DFT results

Compound	Case	Functional	Remark	Hf 4f7/2 binding energy shift relative to the substrate peak [eV]	Initial-state contribution to the substrate-referenced hafnium 4f7/2 binding-energy shift [eV]	Hf 4f7/2 core-level shift from the substrate line (final-state part only) [eV]
aminated monoclinic HfO2(001), with 3.8 bridging NH2 and 3.8 bridging OH per nm²	surface Hf atom (bonded to 5 O, and to F of the adsorbate; 1.4 Å below the adsorbate-free surface's top heavy atom) beside reacted WF6 (split into F5H2NW (with NH2 from the slab, on Hf and O) and F (on Hf)), coverage 0.95 per nm²	r²SCAN ΔSCF on r²SCAN+rVV10 geometries	its lab check passed, but had no case like this; the surface is metastable, as it has a lower form; other products may be lower; less sure for a transition metal in a compound	0.01	-0.23	0.24